DFT results

PET-MAD-S 1.6+D3(BJ) (machine-learned potential) run on CdI2-type nickel dioxide finished: volume = 9.9 Å³/atom